Computed values

* non-crystalline HfO2 with 6.7 surface OH groups per square nanometer, reaction O-[C3H9Si]* + Hf(OiPr)4 → O-Hf(OiPr)3* + [C3H9Si]OiPr (Hf(OiPr)4 = tetraisopropoxohafnium) at a full inhibitor layer of (dimethylamino)trimethylsilane (bound by SiMe3(NMe2) + H* → SiC3H9* + C2H7N; 2.5 per nm²), less one molecule per cell,, supercell area 1.19 nm², p_gas = 10 Pa: transition-state theory on HSE06-D3(BJ)//r2SCAN+rVV10 (remark: not checked against measurements; an upper limit; one patch of a glass that a learned potential made; with estimated vibrations) log10 of the reaction probability per collision (250 °C) 0.0
* wurtzite CoO(0001) with 5.7 bridging OH per nm² (a model of cobalt's native oxide), reaction O-H* + Hf(NMe2)4 → O-Hf(NMe2)3* + HNMe2 (Hf(NMe2)4 = tetrakis(dimethylamido)hafnium) at a full inhibitor layer of 3-hexyne (bound by hexyne + H* → C6H11*; 2.8 per nm²), less one molecule per cell,, 1.40 nm² cell, gas at 10 Pa: transition-state theory on optB88-vdW//r2SCAN+rVV10 (remark: not checked against measurements; the separated products may be too high; this method nearly closes the oxide's gap; with estimated vibrations) Arrhenius activation energy of desorption of the gaseous product (250 °C) 0.86 eV, log10 of the rate constant of desorption of the gaseous product in s⁻¹ (250 °C) 11.4
* clean tungsten (110) surface, reaction C5H7N2* + H2O → IMe + OH* at a full inhibitor layer of 1,3-dimethylimidazol-2-ylidene (bound by IMe → C5H7N2* + ½ H2; 3.4 per nm²), supercell area 1.48 nm², p_gas = 10 Pa: transition-state theory on optB88-vdW//r2SCAN+rVV10 (remark: r2SCAN+rVV10 missed its lab check on layers' densities and losses; other bonds change too; the loss may only thin the layer) log10 of the net rate per site in s⁻¹, ignoring competing reactions (150 °C) -3.2, log10 of the net rate per site in s⁻¹, ignoring competing reactions (250 °C) -1.2, log10 of the net rate per site in s⁻¹, ignoring competing reactions (350 °C) -0.5, log10 of the net rate per site in s⁻¹, ignoring competing reactions (450 °C) -0.2
* non-crystalline SiO2 with 4.1 surface OH groups per square nanometer, reaction [C6H6O3P]* + Ru(tmm)(CO)3 → [C6H6O3P]Ru(tmm)(CO)2* + CO (Ru(tmm)(CO)3 = tricarbonyl(trimethylenemethane)ruthenium) at a full inhibitor layer of phenylphosphonic acid (bound by PhPO3H2 + OH* → PC6H6O3* + H2O; 3.4 per nm²), cell footprint 1.45 nm²: r2SCAN+rVV10 (remark: not checked against measurements; one patch of a glass that a learned potential made; the slab has a lower form) reaction energy (from the separated reactants to the adsorbed products) 0.95 eV, reaction energy (from the separated reactants to the separated products) 1.12 eV
* TiN (100), bare, reaction LaCp3 → C15H14La* + H* (by C-H scission, on the surface's metal atoms; LaCp3 = tris(cyclopentadienyl)lanthanum) at a full inhibitor layer of butanethiol (bound by BuSH → C4H9S* + ½ H2; 5.6 per nm²), less one molecule per cell,, cell footprint 1.78 nm²: r2SCAN+rVV10 (remark: not checked against measurements; from a constrained structure, not a true saddle; the inhibitors move aside, over an unknown barrier; the reference layer relaxed to a lower form) transition-state energy (relative to the separated reactants) 2.66 eV, activation barrier (from the adsorbed state) 3.49 eV, shift of the transition-state energy by the inhibitor (inhibited less uninhibited surface, each at its best site) 2.79 eV
* clean ruthenium (0001) surface, reaction [C4H9S]* + Ta(NtBu)(NMe2)3 → NMe2* + [C4H9S]Ta(NtBu)(NMe2)2 (Ta(NtBu)(NMe2)3 = (tert-butylimido)tris(dimethylamido)tantalum) at a full inhibitor layer of butanethiol (bound by BuSH → C4H9S* + ½ H2; 5.7 per nm²), cell footprint 1.57 nm²: rev-vdW-DF2//r2SCAN+rVV10 (remark: not checked against measurements; a surface atom is drawn up, over an unknown barrier; from a constrained structure, not a true saddle) transition-state energy (relative to the separated reactants) 8.62 eV, activation barrier (from the adsorbed state) 9.27 eV
* clean copper (111) surface, reaction [C6H6N]* + AlHMe2 → Me* + [C6H6N]AlHMe (AlHMe2 = hydridodimethylaluminium) at a full inhibitor layer of aniline (bound by aniline → C6H6N* + ½ H2; 5.4 per nm²), supercell area 1.48 nm², p_gas = 10 Pa: transition-state theory on optB88-vdW//r2SCAN+rVV10 (remark: not checked against measurements; a lower path may exist; an inhibitor lifts off the surface, over an unknown barrier; from a constrained structure, not a true saddle; includes a rearrangement of the surface; its electronic state is in doubt; the top may be a constrained point on the way into the layer; with estimated vibrations) log10 of the rate constant of the reaction from the adsorbed state in s⁻¹ (250 °C) -22.9
* non-crystalline Al2O3 with 7.2 surface OH groups per square nanometer, reaction Ru(cymene)(chd) → Ru(cymene)* + chd (Ru(cymene)(chd) = (1,3-cyclohexadiene)(p-cymene)ruthenium), supercell area 1.11 nm², p_gas = 10 Pa: transition-state theory on rev-vdW-DF2//r2SCAN+rVV10 (remark: this method missed its lab check on sticking probabilities; a lower path may exist; crowded by its periodic images; includes a surface proton's move; one patch of a glass that a learned potential made; the products lie above the transition state; the saddle may be that of another motion; the slab has a lower form) log10 of the rate constant of the reaction from the adsorbed state in s⁻¹ (250 °C) -1.3
* AlN(0001), with NH2 on three in four of the top Al atoms and NH3 on the rest, carrying the product of N-H* + RuCp2 → N-Ru(C5H5)* + CpH, H2 adsorbed, cell footprint 1.00 nm²: transition-state theory on r2SCAN+rVV10 (remark: not checked against measurements; the polar slab has an unscreened field; the reference surface relaxed to a lower form) log10 of the prefactor of molecular desorption in s⁻¹ (250 °C) 12.5, log10 of the rate constant of molecular desorption in s⁻¹ (150 °C) 12.8, log10 of the rate constant of molecular desorption in s⁻¹ (250 °C) 12.8, log10 of the rate constant of molecular desorption in s⁻¹ (350 °C) 12.7, log10 of the rate constant of molecular desorption in s⁻¹ (450 °C) 12.7
* clean cobalt (0001) surface, reaction CoCp2 → Co(C5H5)* + C5H5* (CoCp2 = bis(cyclopentadienyl)cobalt) at a full inhibitor layer of butanethiol (bound by BuSH → C4H9S* + ½ H2; 6.1 per nm²), less one molecule per cell,, supercell area 1.47 nm², p_gas = 10 Pa: transition-state theory on rev-vdW-DF2//r2SCAN+rVV10 (remark: not checked against measurements; a surface atom is drawn up, over an unknown barrier; from a constrained structure, not a true saddle; its electronic state is in doubt; the inhibitors move aside, over an unknown barrier; with estimated vibrations) log10 of the rate constant of the reaction from the adsorbed state in s⁻¹ (250 °C) -32.3